First-principles data

We ran DFT (LDA) on Ge₅Si₂C(11-20) in P3m1 (5.6 Å thick film) (remark: doubtful) and found that its electronic DOS in a window of about ±0.2 eV centered on the Fermi energy is 0.228 states/eV per atom.

We ran DFT (PBE) on LiCuIn₄(100) in I422 (13.5 Å thick film) (remark: doubtful) and found that its electronic DOS in a window of about ±0.2 eV centered on the Fermi energy is 0.412 states/eV per atom.

We ran DFT (PBEsol) on the (001) surface of B20 NiSi in P213 (9.0 Å film) and found that its electronic DOS in a window of about ±0.2 eV centered on the Fermi energy is 0.336 states/eV per atom.

When Ti₂HfCN₂ in I4/mmm is calculated with DFT (PBE), the electronic DOS in a window of about ±0.2 eV centered on the Fermi energy is 0.384 states/eV per atom, the GH is 184.2 GPa, the E_VRH is 446.0 GPa, the elastic stiffness coefficient c11 is 471.2 GPa, the elastic stiffness coefficient c12 is 156.7 GPa and the elastic stiffness coefficient c13 is 117.5 GPa.